## initially bare surface of amorphous HfO₂ with sulfur replacing 7.5 oxygen atoms per square nanometer, reaction O(surface) + H2S(g) → S(surface) + H2O(g), lateral cell area of 1.20 nm²
rev-vdW-DF2//r²SCAN+rVV10 results
remark: not checked against measurements; a rebuilt layer, which a real surface needn't reach; one patch of a glass that a learned potential made; the slab may be too thin
average reaction energy from zero to this coverage: 0.39 eV
mean differential reaction energy over the coverage step from 5.0 per nm² to this coverage: 0.81 eV

## Ru segregant at the Ti-terminated Mo(110)/TiN(111) coincidence interface, 0.98 nm² of interface per solute atom, surface cell ratio 14:13, relative rotation 0.8°, residual TiN strain 0.2% / -2.7%
PBEsol results
remark: not checked against measurements; an idealized interface, with no sites tried inside the TiN
minimum segregation energy over all sites, relative to a substitutional site in bulk Mo (negative if bound): -0.59 eV